First-principles data

| crystal | symmetry | case | method | remark | result |
|---|---|---|---|---|---|
| CaMg2P2O8 | P-3 | (10-11) surface, 7.7 Å film | HSE | - | calculated E<sub>g</sub> 6.1 eV |
| monoclinic RhNiCu<sub>2</sub> (010) | C2/m, #12 | 6.4 Å thick layer | HSE | - | calculated E<sub>g</sub> 0.0 eV |
| monoclinic Nb<sub>4</sub>Pd<sub>9</sub>Pt<sub>3</sub> | Cm, #8 | - | PET-OMat-S (machine-learned potential) | - | isotropic aggregate V<sub>S</sub> 2.582 km/s; Debye temperature derived from elastic moduli 343.9 K |
| monoclinic BaMgSiS<sub>4</sub> | P2<sub>1</sub>/m, #11 | Cs<sub>Ba</sub>, sublattice concentration 1/4 | GGA-PBEsol | - | calculated widest DOS gap near the Fermi level E<sub>F</sub> 2.491 eV; calculated energy of the lowest unoccupied state relative to the highest occupied state 0.000 eV |
| rhombohedral NaIrS<sub>2</sub> | R-3m, #166 | - | DFT-LDA | - | calculated widest DOS gap near the Fermi level E<sub>F</sub> 0.851 eV; calculated energy of the lowest unoccupied state relative to the highest occupied state 0.851 eV |
| tetragonal Zr<sub>5</sub>Te<sub>4</sub> (101) | I4/m, #87 | 7.2 Å thick layer | HSE | - | vacuum work function 3.7 eV |
| trigonal BaLaPd<sub>2</sub>Sb<sub>2</sub> (11-20) | P-3m1, #164 | 6.8 Å thick layer | GGA-PBEsol | - | vacuum work function 3.8 eV |
| tetragonal V<sub>2</sub>FeIr<sub>9</sub> | P4/mmm, #123 | neutral Vac<sub>Ir</sub> (site 2 of 4), periodic cell with 48 atoms | BEEF-vdW | not the ground state; doubtful | total spin magnetic moment of the cell 13.92 μ_B |
| orthorhombic Ta<sub>9</sub>VGe<sub>6</sub> | Amm2, #38 | neutral Vac<sub>Ta</sub> (next to 6 Ge, 7 Ta and 1 V), pure-element reservoirs, 32-atom supercell | GGA-PBEsol | - | defect formation energy 0.9 eV |
| tetragonal YPtCuGa<sub>2</sub> | P4/nmm, #129 | Zr<sub>Y</sub>, sublattice concentration 1/6 | HSE | - | density of states N(E) averaged over approximately E<sub>F</sub> ± 0.4 eV 0.420 states/eV per atom |
| tetragonal ordered Cd<sub>0.2</sub>Zn<sub>0.8</sub>O | I-4, #82 | - | MACE-MPA-0 (machine-learned potential) | - | lowest zone-center optical phonon frequency (negative if imaginary) 99.78 1/cm |
| rhombohedral W<sub>4</sub>Ni<sub>9</sub> | R-3m, #166 | neutral V<sub>Ni</sub> (6-fold site), periodic cell with 52 atoms | r²SCAN | - | density of states N(E) averaged over approximately E<sub>F</sub> ± 0.4 eV 1.073 states/eV per atom |
| tetragonal ordered ZrIn<sub>0.5</sub>Al<sub>0.5</sub> (100) | I-4m2, #119 | 8.3 Å thick layer | HSE | - | vacuum work function 3.8 eV |
| Y8GaGe3Te4 | R-3m | neutral Y vacancy (next to 3 Ge and 3 Te), 32-atom cell, from the pure elements | PET-OMAD-S (machine-learned potential) | - | defect formation energy 4.6 eV |
| monoclinic ordered Hg<sub>0.4</sub>Mg<sub>0.6</sub>S<sub>0.2</sub>Te<sub>0.6</sub>Se<sub>0.2</sub> | Pm, #6 | - | r2SCANh | doubtful: it includes the strain energy of another functional's geometry | energy relative to the composition-weighted average of Hg<sub>2</sub>Mg<sub>3</sub>SSe<sub>4</sub> and Hg<sub>2</sub>Mg<sub>3</sub>STe<sub>4</sub> in their R3m forms -1.496 meV/atom |
| tetragonal ordered Mg<sub>0.125</sub>Cd<sub>0.125</sub>Hg<sub>0.75</sub>S | P-42m, #111 | neutral Cd<sub>Hg</sub> (site 1 of 3), periodic cell with 32 atoms | HSE | - | calculated widest DOS gap near the Fermi level E<sub>F</sub> 1.144 eV; calculated energy of the lowest unoccupied state relative to the highest occupied state 1.144 eV |
| monoclinic BeP<sub>2</sub> | P2<sub>1</sub>/c, #14 | - | HSE | - | calculated min. direct gap 1.767 eV |
| orthorhombic TaNb<sub>2</sub>Ru<sub>5</sub> (100) | Pbam, #55 | 13.5 Å thick layer | r²SCAN | - | calculated E<sub>g</sub> 0.0 eV |
| Cu2WO5 | C2/m | N substituting for O (4-fold site), 1 in 20 | GGA-PBEsol | doubtful | substitution energy E<sub>sub</sub> 2.7 eV |
| orthorhombic Au<sub>4</sub>CuGa (100) | Cmmm, #65 | 8.3 Å thick layer | HISS+SOC | - | density of states N(E) averaged over approximately E<sub>F</sub> ± 0.2 eV 0.246 states/eV per atom |
| rhombohedral Sc<sub>4</sub>C<sub>2</sub>Bi | R-3m, #166 | Ge<sub>Bi</sub>, sublattice concentration 1/4 | r²SCAN | - | density of states N(E) averaged over approximately E<sub>F</sub> ± 0.4 eV 0.517 states/eV per atom |
| SrCo4O8 | R-3m | neutral Co interstitial, 26-atom cell | AM05 | - | density of states N(E) averaged over approximately E<sub>F</sub> ± 0.4 eV 0.790 states/eV per atom; electron spin polarization in an energy window around E<sub>F</sub> -34.54 %; total spin magnetic moment of the cell 4.744 μ_B; maximum spin magnetic moment on a single atom 2.258 μ_B |
| tetragonal LiLa<sub>2</sub>AuO<sub>2</sub>Se<sub>2</sub> | P-4m2, #115 | neutral Se<sub>Au</sub>, periodic cell with 32 atoms | r²SCAN | - | average outward displacement of the defect's nearest neighbors 0.092 angstrom; displacement d<sub>max</sub> of the most displaced host atom 0.637 angstrom |
| tetragonal BeTl<sub>2</sub>SiTe<sub>4</sub> (100) | I-42m, #121 | 4.2 Å thick layer | r²SCAN | - | surface energy σ 0.2 J/m² |